[r2SCAN] Sr2B5O9(OH)·H2O in P1: density = 3.23 g/cm³, energy above competing phases = -3 meV/atom, cohesive energy = 5.98 eV/atom
[r2SCAN] Hf2Mg2NaTa11 in P4/mmm: density = 12.46 g/cm³, energy above competing phases = 61 meV/atom, cohesive energy = 6.49 eV/atom, states at Fermi level = 1.03 per eV per atom
[r2SCAN+U] FeLi2O12W3 in P-1: density = 6.96 g/cm³, energy above competing phases = 70 meV/atom
[r2SCAN] GaO2Tl in R-3m: density = 9.69 g/cm³, energy above competing phases = 167 meV/atom, cohesive energy = 4.05 eV/atom
[r2SCAN] AsSc2Si in Cmcm: density = 4.12 g/cm³, energy above competing phases = 31 meV/atom, cohesive energy = 5.10 eV/atom, states at Fermi level = 0.30 per eV per atom
[r2SCAN] MgCoGe in P4/nmm: density = 5.69 g/cm³, energy above competing phases = -1 meV/atom, cohesive energy = 3.65 eV/atom, states at Fermi level = 0.41 per eV per atom
[r2SCAN] monoclinic silver(II) oxide: density = 7.60 g/cm³, energy above competing phases = -36 meV/atom, cohesive energy = 3.01 eV/atom; vs observed: density 7.483 g/cm³ (298 K)
[r2SCAN] ZrFe6Sn6 in P6/mmm: density = 8.50 g/cm³, cohesive energy = 4.14 eV/atom, states at Fermi level = 0.231 per eV per atom
[r2SCAN] La2CuAlO6 in Pmna: density = 6.87 g/cm³, energy above competing phases = 19 meV/atom, cohesive energy = 6.16 eV/atom
[r2SCAN+rVV10] Cl4MgNa2 in Fd-3m: density = 2.12 g/cm³, energy above competing phases = 39 meV/atom, cohesive energy = 3.48 eV/atom
[r2SCAN+D4] Ag8C31N24S in P1: density = 2.76 g/cm³, energy above competing phases = 537 meV/atom
[r2SCAN+rVV10] HfK2Li6Te6 in R-3: density = 4.37 g/cm³, cohesive energy = 3.35 eV/atom
[r2SCAN] ZnGeBr6 in C2/c: density = 3.46 g/cm³, energy above competing phases = 15 meV/atom, cohesive energy = 2.48 eV/atom
[PBEsol] scandium(III) telluride (Sc2Te3) in P21/m: density = 5.45 g/cm³, energy above competing phases = 27 meV/atom, states at Fermi level = 0.07 per eV per atom; vs observed: Sc2Te3 (hexagonal): density 5.29 g/cm³ (298 K)
[r2SCAN+rVV10] KRe2Sb4Ta4 in P4/mmm: density = 10.29 g/cm³, energy above competing phases = 261 meV/atom, cohesive energy = 5.71 eV/atom, states at Fermi level = 0.52 per eV per atom
[r2SCAN] NiPt6Zn2 in Amm2: density = 17.50 g/cm³, energy above competing phases = 10 meV/atom, cohesive energy = 4.97 eV/atom, states at Fermi level = 0.69 per eV per atom
[r2SCAN] LiMoS4V in Pmma: density = 4.02 g/cm³, energy above competing phases = 19 meV/atom, cohesive energy = 4.57 eV/atom
[r2SCAN] Cu10F7K5Mg2Sb4Se2 in I4/mmm: density = 5.58 g/cm³, energy above competing phases = 96 meV/atom, cohesive energy = 3.74 eV/atom, states at Fermi level = 0.13 per eV per atom
[r2SCAN] calcium gallate (CaGa2O4) in Fd-3m: density = 4.93 g/cm³, energy above competing phases = 93 meV/atom, cohesive energy = 5.10 eV/atom
[r2SCAN] Mg2Co12Ni8GaB6 in Fm-3m: density = 7.82 g/cm³, cohesive energy = 4.94 eV/atom, states at Fermi level = 0.686 per eV per atom
[r2SCAN+rVV10] GaTi2VO8 in Pc: density = 4.81 g/cm³, energy above competing phases = 13 meV/atom, cohesive energy = 6.25 eV/atom
[r2SCAN] CsGdO16Sn12Sr2 in P3: density = 5.81 g/cm³, energy above competing phases = 98 meV/atom, cohesive energy = 4.67 eV/atom
[r2SCAN+rVV10] Cs2F in P63/mmc: density = 3.42 g/cm³, energy above competing phases = 143 meV/atom, cohesive energy = 2.62 eV/atom, states at Fermi level = 0.41 per eV per atom
[r2SCAN+rVV10] F8S in R-3: density = 2.50 g/cm³, energy above competing phases = 14 meV/atom, cohesive energy = 2.66 eV/atom